DFT results

orthorhombic RhPtZnCd (No. 47) / BLYP / calculated energy gap: 0.00 eV
trigonal Ga2AlN2P (No. 156), +2% biaxial strain in the (11-20) plane, other dimensions held / HSEsol / calculated energy gap: 0.00 eV
LaPdGe2Si (I4mm), +2% biaxial strain in the (100) plane / OFR2 (remark: doubtful) / energy difference ΔE with respect to the unstrained lattice: 6.078 meV/atom
rhombohedral Pb2CdSnS4 (No. 166) / DFT-r2SCAN / E_form: -0.62 eV atom⁻¹
wurtzite magnesium selenide, -2.4% biaxial strain in the (10-10) plane / RS-DDH / calculated direct band gap: 4.110 eV; vs expt.: unstrained MgSe (zinc blende, F-43m): band gap = 4.05 eV (300 K)
orthorhombic ordered In0.25Al0.75P0.5As0.5 (No. 38), +3.6% uniaxial strain along [100] / DFT-PBEsol / calculated energy gap: 1.17 eV
rhombohedral ordered Cs0.5K0.5Br0.5I0.5 (No. 160) / PET-OMat-S (machine-learned potential) / average volume per atom: 48.3 Å3/atom
monoclinic Rb2PdSeS (No. 12) / DFT-r2SCAN / Γ-point frequency of the computational cell's topmost phonon branch: 289.1 cm^-1 / excess enthalpy over a mechanical mixture of Immm Rb2PdS2 and Immm Rb2PdSe2: 5.943 meV/atom
trigonal ordered Mg0.5Zn0.5RuGa (No. 164) / DFT-PBEsol / C33: 264.2 GPa / C44: 29.90 GPa / free-carrier plasma energy averaged over all directions: 4.509 eV / Drude plasma frequency for light polarized in the basal plane: 5.165 eV / Drude plasma energy ħω_p along the c axis: 2.763 eV / ⟨ρλ⟩ (orientational average): 13.40 10⁻¹⁶ Ω m²
monoclinic MgCuInS3 (No. 8) / GW (G₀W₀@HSE06) / calculated energy gap: 1.61 eV
LaTi2PdIr (I4mm) / MACE-MPA-0 (machine-learned potential) / E_form: -0.63 eV atom⁻¹
orthorhombic CsMgAuSe2 (No. 67) / DFT-r2SCAN / E_form: -1.15 eV atom⁻¹
ScSbO4 (P21/c) / DFT-r2SCAN / length of lattice vector a: 5.715 Å / unit-cell parameter b: 4.734 Å / lattice constant c: 5.659 Å / ρ_calc: 5.380 g/cc / mean nearest-neighbor separation: 1.991 Å / ∠(a, c) of the conventional cell: 111.5 degrees
orthorhombic niobium digermanide (No. 70) / DFT-HSE06 / density of states within about 0.2 eV of the Fermi energy: 0.263 states/eV per atom / G_Hill: 105.6 GPa / polycrystalline Young's modulus (Hill): 258.1 GPa / Poisson's ratio (Voigt–Reuss–Hill average): 0.223 / vL (polycrystal): 6.016 km/s / polycrystalline transverse sound velocity: 3.593 km/s
tetragonal K2SrMgP2 (No. 115) / DFT-PBEsol / C33: 45.68 GPa / C44: 8.47 GPa / Poisson's ratio (Voigt–Reuss–Hill average): 0.288 / vL (polycrystal): 4.332 km/s / polycrystalline transverse sound velocity: 2.365 km/s / Debye temperature from elastic constants: 254.5 K
hexagonal SbSeCl (No. 186) / DFT (LDA) / E_form: -0.60 eV atom⁻¹